Calculated properties

densified vitreous SiO₂, one N2 molecule, diffusion bottleneck of a single cell, in an Si8O8 ring, centered 1.95 Å from the closest atom of the guest-free glass, closest contact d(N–O) = 2.39 Å by rev-vdW-DF2 on r²SCAN+rVV10 geometries (remark: not checked against measurements; the glass is a bond-switching model) -> E_a for permeation (highest transition state on the easiest route through the glass vs. the free gas) 1.45 eV, E_a for diffusion (highest transition state on the easiest route through the glass vs. the most stable site) 1.67 eV
OSG network (SiCOH) of composition Si₂₇C₁₈O₄₅H₅₄ with 1.5 silicon atoms per CH3 group, one He atom, diffusion bottleneck in one simulation cell, ring of 13 Si + 13 O, center 1.48 Å from the nearest unperturbed host atom, closest contact d(He–H) = 2.21 Å by r²SCAN+rVV10 (remark: not checked against measurements; the glass is a bond-switching model) -> E_a for permeation (highest transition state on the easiest route through the glass vs. the free gas) 0.15 eV, E_a for diffusion (highest transition state on the easiest route through the glass vs. the most stable site) 0.20 eV, ΔE_ZPE for the barrier to permeation 0.03 eV
amorphous silicon oxycarbide with 9% C and no H (modelled as Si42C10O64), one H2O molecule, at one cell's bottleneck, centred 2.4 Å from the nearest atom of the undisturbed glass, closest contact H to O 1.98 Å by PBE0-D3(BJ) on r²SCAN+rVV10 geometries (remark: not checked against measurements; the glass is a bond-switching model; for the intact gas, which may also react with the glass; the gas only turns or shifts at the saddle; the top is approximate, as no saddle converged) -> E_a for permeation (highest transition state on the easiest route through the glass vs. the free gas) -0.06 eV, E_a for diffusion (highest transition state on the easiest route through the glass vs. the most stable site) 0.67 eV
amorphous C₉₆H₅₄ (a-C:H, [H] = 36 at.%), one NO molecule, at the bottleneck of one cell, 26-membered C ring, centered 1.38 Å from the nearest atom of the unperturbed glass, shortest contact N–H 1.56 Å by rev-vdW-DF2 on r²SCAN+rVV10 geometries (remark: not checked against measurements; the glass is a bond-switching model; the search can miss sites where the gas takes an electron or reacts; the barrier is only a lower bound for its path) -> E_a for permeation (highest transition state on the easiest route through the glass vs. the free gas) 1.56 eV, E_a for diffusion (highest transition state on the easiest route through the glass vs. the most stable site) 1.93 eV
amorphous organosilicate dielectric (SiCOH) containing one -CH3 group per silicon atom (simulated as Si₂₂C₂₂O₃₃H₆₆), one HCl molecule, bottleneck geometry for a single cell: centre to nearest atom of the empty glass 1.94 Å, shortest guest–glass separation H···O 1.60 Å by r²SCAN on r²SCAN+rVV10 geometries (remark: not checked against measurements; the glass is a bond-switching model; a lower path may be missing) -> E_a for permeation (highest transition state on the easiest route through the glass vs. the free gas) 0.57 eV, E_a for diffusion (highest transition state on the easiest route through the glass vs. the most stable site) 0.69 eV